Task: estimate the LDA result for ordered In0.5Ga0.5As [#8] (ordered Cm structure with 44% unlike-atom pairs) (remark: doubtful: it includes the strain energy of another functional's geometry).
Answer: energy relative to the Cm order with 61% unlike pairs 8.130 meV/atom

Task: estimate the RPBE result for ordered Sn0.25Si0.25Ge0.5 [#8] (ordered Cm structure with 44% unlike-atom pairs) (remark: doubtful: it includes the strain energy of another functional's geometry).
Answer: energy relative to the Cm order with 61% unlike pairs 15.59 meV/atom